Simulation summary

Ag3Pd (P63/mmc) was studied in vdW-DF2, where its density of electronic states g(E) within roughly 0.2 eV on either side of the Fermi level equals 0.300 states/eV per atom.
MnCsF6 (R-3m) was studied in r2SCAN meta-GGA (remark: doubtful: the average over energy may be far from the value at the Fermi level itself, and can even change the other way), where its density of electronic states g(E) within roughly 0.2 eV on either side of the Fermi level equals 0.778 states/eV per atom.